DFT results

2H-VS2 (P63/mmc)
functional: PET-OMat-S (machine-learned potential)
remark: doubtful: it includes the strain energy of another functional's geometry
formation enthalpy: -0.86 eV/atom

Mn9AgIr2N3 (P-3m1)
functional: r²SCAN
remark: doubtful: it includes the strain energy of another functional's geometry
formation enthalpy: -0.39 eV/atom

BiIn2SbTe6 (Cm)
functional: PET-MAD-S 1.6+D3(BJ) (machine-learned potential)
formation enthalpy: -0.32 eV/atom

monoclinic C6Ge2Si7Sn (No. 6)
functional: SevenNet-0 (machine-learned potential)
formation enthalpy: 0.12 eV/atom